Computed values

DFT-PBEsol gives molybdenum diphosphide(100) surface in C2/m, #12 (14.9 Å thick film) a work function of 4.66 eV.
DFT (LDA) predicts that SnGeSi2O8 in C2, #5 has a hole effective mass m_h* harmonically averaged over directions of 2.946 m_0.
optB88-vdW gives lithium incorporated on the nickel sublattice (next to 4 Co, 4 Fe and 4 Ni) in Fe2Co3Ni3 in P-4m2, #115 (dopant: Li, 8.33%) an electronic density of states near the Fermi level (within about 0.4 eV) of 0.901 states/eV per atom, a spin polarization around the Fermi energy of -38.66 %, a net magnetic moment of the simulation cell (spin only) of 45.41 μ_B and a highest spin moment of any atom of 2.622 μ_B.
DFT-PBEsol gives Al5P2As3(100) surface in Imm2, #44 (5.9 Å thick film) a surface energy σ of 0.93 J m⁻².
DFT (r2SCAN) predicts that a (001) thin film of silica (around 9 Å in thickness) has an ionisation energy of 8.50 eV.
DFT-PBE gives zirconium silicon selenide(100) surface in P4/nmm, #129 (7.2 Å thick film) an electron affinity of 4.59 eV.
PW91 gives Ga substituting for In in Li2PdIn in F-43m (1 in 8) an electronic density of states near the Fermi level (within about 0.4 eV) of 0.372 states/eV per atom.
DFT-PBE predicts that hafnium incorporated on the tantalum sublattice (8-fold site) in Ta3Ru5B2 in P4/mbm, #127 (1 in every 12 substituted) has an electronic density of states near the Fermi level (within about 0.4 eV) of 0.228 states/eV per atom.
DFT-PBE predicts that Sn2Si2Ge3C(010) surface in Cm, #8 (3.9 Å thick film) has a surface energy σ of 0.40 J m⁻².
DFT-PBEsol gives tantalum pentoxide(010) surface in Pmmn, #59 (19.5 Å thick film) a surface energy σ of 0.77 J m⁻².
rSCAN predicts that a neutral sulfur vacancy in galena (lead sulfide) in Fm-3m, #225 (32-atom host supercell, Pb-rich regime) has a defect formation enthalpy ΔH_f of 1.06 eV.
r2SCAN+rVV10 predicts that a neutral zinc interstitial in Hf3ZnN in Cmcm, #63 (30-site supercell) has an electronic density of states near the Fermi level (within about 0.4 eV) of 0.494 states/eV per atom.
DFT (r2SCAN) predicts that Al substituting for Ga (site 1 of 3) in Cu4InGa3O8 in P2/m (1 in 6) has a substitutional energy of -2.83 eV.
PBE0@PBE gives the (110) surface of InGaP2 in Pmn21 (7.1 Å film) an electron affinity of 2.88 eV.
SevenNet-0 (machine-learned potential) predicts that ScCu2AlO4 in P-3m1 has a mean atomic volume of 11.6 Å^3/atom.
DFT-PBE predicts that tantalum incorporated on the hafnium sublattice (site 2 of 2) in Hf2GeSiO8 in C2, #5 (1 in every 4 substituted) (remark: doubtful) has a highest spin moment of any atom of 0.426 μ_B.
PBE0@PBE gives CdZnGe2O6 in R3 a theoretical band gap of 4.01 eV.
WC gives FeCoB2(100) surface in Pmn21, #31 (7.5 Å thick film) (remark: doubtful: it includes the strain energy of another functional's geometry) a surface energy σ of 3.46 J m⁻².
In the lab, GeTe (R3m) shows an electron affinity of 4.2 eV (2e+20 carriers per cm³, from Al-Al2O3-GeTe junction, tunnelling). DFT-PBE predicts that the (100) surface of rock-salt GeTe in Fm-3m (12.0 Å film) has an electron affinity of 3.72 eV.
DFT (LDA) gives a neutral cobalt interstitial in CoNi2S4 in I41/amd, #141 (relative to the pure elements, supercell of 28 atoms) (remark: doubtful: it includes the strain energy of another functional's geometry) a defect formation enthalpy ΔH_f of -0.03 eV.
DFT-PBEsol gives YSc4N5(110) surface in I4/mmm, #139 (9.1 Å thick film) an electronic density of states near the Fermi level (within about 0.2 eV) of 0.017 states/eV per atom.
DFT-PBEsol gives NbRuCoAl(110) surface in P4mm, #99 (8.7 Å thick film) a work function of 4.55 eV.
PET-OMat-S (machine-learned potential) predicts that Ti3Mo4 in C2/m, #12 has an enthalpy of formation of -0.10 eV/atom.
DFT (LDA) gives carbon incorporated on the nitrogen sublattice (next to 3 Si) in Ge3Si3N8 in P-6, #174 (dopant: C, 12.5%) a theoretical widest gap in the density of states around E_F of 1.722 eV and a theoretical HOMO-LUMO energy gap ΔE_HL of 0.000 eV.